First-principles data

DFT-PBEsol run on Li2RhIn [F-43m], in the Li2AgIn lattice finished: density of states within about 0.2 eV of the Fermi level = 0.399 states/eV per atom, mean Fermi velocity = 6.814 10⁵ m/s
LAK run on NaTiSe2 [R-3m], in the NaTiS2 lattice finished: density of states within about 0.2 eV of the Fermi level = 0.536 states/eV per atom, mean Fermi velocity = 3.593 10⁵ m/s
DFT (LDA) run on B2 TiRu [Pm-3m] finished: density of states within about 0.2 eV of the Fermi level = 0.259 states/eV per atom, mean Fermi velocity = 7.524 10⁵ m/s
WC run on L12 ScAl3 [Pm-3m] finished: density of states within about 0.2 eV of the Fermi level = 0.327 states/eV per atom, mean Fermi velocity = 7.169 10⁵ m/s
DFT (r2SCAN) run on TiTaCN [P4/mmm], in the TiHfCN lattice finished: density of states within about 0.2 eV of the Fermi level = 0.363 states/eV per atom, mean Fermi velocity = 7.753 10⁵ m/s, Drude plasma energy (mean over directions) = 7.381 eV, Drude plasma energy (in the basal plane) = 7.477 eV, Drude plasma energy (along c) = 7.184 eV, resistivity times mean free path, ρλ (mean over directions) = 7.342 10⁻¹⁶ Ω m²
DFT-PBE run on AlB2-type VB2, pressurized to 5 GPa finished: density of states within about 0.2 eV of the Fermi level = 0.400 states/eV per atom, mean Fermi velocity = 4.940 10⁵ m/s
DFT (LDA) run on WTiC [I-4m2], on the lattice of WMoC finished: density of states within about 0.2 eV of the Fermi level = 0.540 states/eV per atom
revPBE run on B2 RhAl finished: density of states within about 0.2 eV of the Fermi level = 0.258 states/eV per atom, mean Fermi velocity = 5.293 10⁵ m/s, Drude plasma energy (mean over directions) = 4.931 eV, resistivity times mean free path, ρλ (mean over directions) = 16.94 10⁻¹⁶ Ω m²